Q: What does HSE06 on r2SCAN+rVV10 geometries give for a freestanding (-101)-oriented monoclinic Hf0.5Zr0.5O2 (P21/c) thin film with a thickness of 8 cation layers (clean slab, biaxial strain ε = +1.5%, Hf planes alternating with Zr planes) (remark: not checked against measurements; the k-mesh can miss a band edge)?
A: The electron affinity measured from the bulk E_C to the mean of the two surface vacuum levels is 1.83 eV.

Task: estimate the HSE06 on r2SCAN+rVV10 geometries result for a free-standing (110) film of 8 cation layers cut from monoclinic (P21/c) HfO2 (at +3% biaxial strain, bare) (remark: not checked against measurements; the k-mesh can miss a band edge).
Answer: electron affinity measured from the bulk E_C to the mean of the two surface vacuum levels 1.16 eV

Q: What does one-shot HSE06 on r2SCAN+rVV10 orbitals and geometries give for a free-standing (101) film of 8 cation layers cut from polar orthorhombic (Pca21) ZrO2 (polar axis c, 1×2 cell, with 1 × (OH⁻ added on the positive face and H⁺ added on the negative face) per 74 Å² cell) (remark: not checked against measurements; sensitive to the arrangement of H; the k-mesh can miss a band edge)?
A: The E_ea relative to the bulk conduction-band edge (positively polarised face) is 1.24 eV and the electron affinity χ of the negatively poled surface, referenced to the bulk conduction band minimum is 2.07 eV.